DFT results

When the (001) surface of TiMo in Pm-3m (sites: 2) is calculated with RPA, on RPBE's structures, the ΔE_ads of CO at the RPA level is -2.75 eV. We ran r²SCAN on La3Au8Al3 in C2/m and found that its mass density is 11.61 g cm⁻³, its energy relative to competing phases is 21 meV atom⁻¹, its cohesive energy is 4.34 eV/atom and its density of states at the Fermi level is 0.48 per eV per atom. When a (100) slab of Ga6 Mn5 in C2/m, No. 12 is calculated with r²SCAN, the vacuum work function is 4.53 eV. We ran an optimally tuned hybrid (PBE-based) on Cl1 N1 Zr1 in R-3m, No. 166 and found that its tuned fraction of short-range exact exchange is 14.1 % and its spread of the Wannier function used for tuning is 2.01 Å². We ran r²SCAN on B24 Os1 Ti11 in R-3m, No. 166 and found that its bulk modulus B is 265 GPa. We ran r²SCAN on Ag1 Ca4 In12 in Im-3m, No. 229 and found that its mass density is 6.25 g cm⁻³, its energy relative to competing phases is 48 meV atom⁻¹, its cohesive energy is 2.73 eV/atom and its density of states at the Fermi level is 0.44 per eV per atom. When Li1 Sb1 Te2 in R-3m, No. 166 is calculated with r2SCAN+rVV10, the mass density is 5.68 g cm⁻³, the energy relative to competing phases is 21 meV atom⁻¹ and the cohesive energy is 2.86 eV/atom. When a (10-1) slab of Al2 Ca3 P4 in C2/c, No. 15 is calculated with r2SCAN+rVV10, the EA (semi-local DFT) is 2.63 eV and the semilocal ionisation potential IP = E_vac − E_V is 4.13 eV.